Simulation summary

| Formula | System | Theory | Remark | ¹¹⁵In C_Q [MHz] | EFG asymmetry parameter η |
|---|---|---|---|---|---|
| reduced-density amorphous InGaZnO$_{4}$ (ρ = 4.75 g cm⁻³) | In atom (bonded to 5 O; 2.95 Å from the defect) at interstitial H (charge +1; as a hydroxyl; nearest metals Ga at 2.5 Å, In at 2.8 Å, In at 2.9 Å, In at 3.0 Å and In at 3.0 Å) | r2SCAN | such values missed their lab check, which had only other elements; a learned potential made the glass; includes a lasting rearrangement of the glass | 80 | 0.03 |